Al3Cu2Co2 (C2/m) was studied in PBEsol+DMFT, where its largest paramagnetic-state d-shell local moment at long times equals 0.286 μ_B, its instantaneous d-shell moment (maximum over sites) equals 1.382 μ_B and its quasiparticle mass renormalisation equals 1.484. Within PBEsol+DMFT, AgCrTa2 (P4/mmm) is found to have a largest paramagnetic-state d-shell local moment at long times of 0.113 μ_B, an instantaneous d-shell moment (maximum over sites) of 1.747 μ_B and a quasiparticle mass renormalisation of 1.051. Within PBEsol+DMFT, Mo4W3 (Fmm2) (ε_[001] = +0.8%, uniaxial) is found to have a largest paramagnetic-state d-shell local moment at long times of 0.100 μ_B, an instantaneous d-shell moment (maximum over sites) of 1.752 μ_B and a quasiparticle mass renormalisation of 1.066. Au2Ag9Mn (P4/mmm) was studied in PBEsol+DMFT, where its largest paramagnetic-state d-shell local moment at long times equals 3.941 μ_B and its instantaneous d-shell moment (maximum over sites) equals 4.008 μ_B. Within PBEsol+DMFT, Ag3Pt6Rh (P3m1) is found to have a largest paramagnetic-state d-shell local moment at long times of 0.374 μ_B, an instantaneous d-shell moment (maximum over sites) of 1.377 μ_B and a quasiparticle mass renormalisation of 1.108. Within PBEsol+DMFT, Ni5FeV2 (Cmmm) is found to have a largest paramagnetic-state d-shell local moment at long times of 1.027 μ_B, an instantaneous d-shell moment (maximum over sites) of 2.013 μ_B and a quasiparticle mass renormalisation of 1.783. CuSrCa2O4 (Cmmm) was studied in PBEsol+DMFT, where its largest paramagnetic-state d-shell local moment at long times equals 0.115 μ_B, its instantaneous d-shell moment (maximum over sites) equals 0.701 μ_B and its quasiparticle mass renormalisation equals 1.245. Within PBEsol+DMFT, Mn2Fe3Co2Pt (C2/m) is found to have a largest paramagnetic-state d-shell local moment at long times of 3.371 μ_B and an instantaneous d-shell moment (maximum over sites) of 3.571 μ_B. Within PBEsol+DMFT, Pt4NiCu3 (P4/mmm) (-1.5% uniaxial strain along [100]) is found to have a largest paramagnetic-state d-shell local moment at long times of 0.418 μ_B, an instantaneous d-shell moment (maximum over sites) of 1.078 μ_B and a quasiparticle mass renormalisation of 1.321. RuNdCa2O6 (Fm-3m) was studied in PBEsol+DMFT, where its largest paramagnetic-state d-shell local moment at long times equals 2.393 μ_B and its instantaneous d-shell moment (maximum over sites) equals 2.706 μ_B. Within PBEsol+DMFT, W3VSe8 (Pmm2) is found to have a largest paramagnetic-state d-shell local moment at long times of 0.395 μ_B, an instantaneous d-shell moment (maximum over sites) of 1.852 μ_B and a quasiparticle mass renormalisation of 1.256. FeCuP2 (P21/m) was studied in PBEsol+DMFT, where its largest paramagnetic-state d-shell local moment at long times equals 0.099 μ_B, its instantaneous d-shell moment (maximum over sites) equals 1.608 μ_B and its quasiparticle mass renormalisation equals 1.147. AlCu6Co (P4/mmm) was studied in PBEsol+DMFT, where its largest paramagnetic-state d-shell local moment at long times equals 0.848 μ_B, its instantaneous d-shell moment (maximum over sites) equals 1.560 μ_B and its quasiparticle mass renormalisation equals 2.069. Within PBEsol+DMFT, RhCsRb2F6 (Fm-3m) is found to have a largest paramagnetic-state d-shell local moment at long times of 0.000 μ_B and an instantaneous d-shell moment (maximum over sites) of 0.798 μ_B. Within PBEsol+DMFT, VInCd2As4 (I-4) (biaxial ε∥ = -0.75%, (001) plane) is found to have a largest paramagnetic-state d-shell local moment at long times of 0.080 μ_B, an instantaneous d-shell moment (maximum over sites) of 1.818 μ_B and a quasiparticle mass renormalisation of 1.096. C54 TiGe2 was studied in PBEsol+DMFT, where its largest paramagnetic-state d-shell local moment at long times equals 0.059 μ_B, its instantaneous d-shell moment (maximum over sites) equals 1.637 μ_B and its quasiparticle mass renormalisation equals 1.112.